Zn(C2H5)2F* + MoF5* → Mo(C2H5)F5* + Zn(C2H5)F* on Mo(110) by harmonic transition-state theory on optB88-vdW//rev-vdW-DF2 (remark: the same calculation in rev-vdW-DF2 missed its lab check on barriers; a bond is so stretched that an adsorbate may be little more than its pieces; the barrier may be far too high, as the path may not begin at the reactant's lowest pose; only an estimate, as no saddle converged; a reactant or product has no intact minimum) => log10 of the forward rate constant in s⁻¹ (200 °C, per site at unit coverages) 3.1, log10 of the forward rate constant in s⁻¹ (300 °C, per site at unit coverages) 4.7, log10 of the forward rate constant in s⁻¹ (400 °C, per site at unit coverages) 5.9
the reaction AlHCl2* → AlHCl* + Cl* on Al-terminated Al3Ta(110) by harmonic transition-state theory on RPBE//rev-vdW-DF2 => log10 of the forward rate constant in s⁻¹ (200 °C) 7.6, log10 of the forward rate constant in s⁻¹ (300 °C) 8.6, log10 of the forward rate constant in s⁻¹ (400 °C) 9.2, log10 of the backward rate constant in s⁻¹ (300 °C, per site at unit coverages) 12.1, log10 of the reaction probability per collision from the gas (300 °C) 0.0
loss of one H atom from adsorbed CH3OH to the Rh(111) surface, leaving CH2OH* and H*, at a chlorine precoverage of 7.0 atoms per nm², A = 1.01 nm² by harmonic transition-state theory on r2SCAN+rVV10//rev-vdW-DF2 (remark: the same calculation in rev-vdW-DF2 missed its lab check on clean surfaces' barriers; the slab's lower magnetic state isn't used) => log10 of the forward rate constant in s⁻¹ (200 °C) 3.7, log10 of the forward rate constant in s⁻¹ (300 °C) 5.2, log10 of the forward rate constant in s⁻¹ (400 °C) 6.3, log10 of the backward rate constant in s⁻¹ (300 °C, per site at unit coverages) 8.9, log10 of the reaction probability per collision from the gas (300 °C, if the layer doesn't block it) -7.1
the reaction chain-C6* → CCCC* + C2* on Si-terminated CoSi2(111), chain-C6: a chain of bare carbon atoms by harmonic transition-state theory on r2SCAN+rVV10//rev-vdW-DF2 (remark: the same calculation in rev-vdW-DF2 missed its lab check on barriers; the surface itself rearranges) => log10 of the forward rate constant in s⁻¹ (200 °C) 0.9, log10 of the forward rate constant in s⁻¹ (300 °C) 3.2, log10 of the forward rate constant in s⁻¹ (400 °C) 4.8, log10 of the backward rate constant in s⁻¹ (300 °C, per site at unit coverages) 4.5
decomposition of chemisorbed or physisorbed NiCl2 to surface-bound NiCl and Cl on Al/Ni-terminated NiAl(110) by harmonic transition-state theory on RPBE//rev-vdW-DF2 => log10 of the forward rate constant in s⁻¹ (200 °C) 8.3, log10 of the forward rate constant in s⁻¹ (300 °C) 9.0, log10 of the forward rate constant in s⁻¹ (400 °C) 9.5, log10 of the backward rate constant in s⁻¹ (300 °C, per site at unit coverages) 11.2, log10 of the reaction probability per collision from the gas (300 °C) 0.0
the reaction CH2OH* → CH2* + OH* on Al-terminated θ-CuAl2(001) by harmonic transition-state theory on RPBE//rev-vdW-DF2 => log10 of the forward rate constant in s⁻¹ (200 °C) 8.7, log10 of the forward rate constant in s⁻¹ (300 °C) 9.5, log10 of the forward rate constant in s⁻¹ (400 °C) 10.2, log10 of the backward rate constant in s⁻¹ (300 °C, per site at unit coverages) -7.8
the reaction Ti(HBr)(NH)* → Ti(NH)* + HBr* on N/Ti-terminated TiN(100) by harmonic transition-state theory on optB88-vdW//rev-vdW-DF2 (remark: the same calculation in rev-vdW-DF2 missed its lab check on barriers; freeing the products takes more than this barrier; a reactant or product has no intact minimum) => log10 of the forward rate constant in s⁻¹ (200 °C) 8.8, log10 of the forward rate constant in s⁻¹ (300 °C) 9.6, log10 of the forward rate constant in s⁻¹ (400 °C) 10.2
CCC* → C2* + C* on Al-terminated Al3Ti(110) by harmonic transition-state theory on RPBE//rev-vdW-DF2 (remark: the surface itself rearranges; the barrier may be too low, as DFT didn't follow the whole path) => log10 of the forward rate constant in s⁻¹ (200 °C) -13.8, log10 of the forward rate constant in s⁻¹ (300 °C) -9.1, log10 of the forward rate constant in s⁻¹ (400 °C) -5.8, log10 of the backward rate constant in s⁻¹ (300 °C, per site at unit coverages) 4.7